First-principles data

Compound & Space group & Method & Volume per atom [Å³/atom] \\
\hline
YNbSi & P4/nmm & PET-OMat-S (machine-learned potential) & 21 \\
Ba2Bi2Ca2S & Fmmm, #69 & DFT (r2SCAN) & 37 \\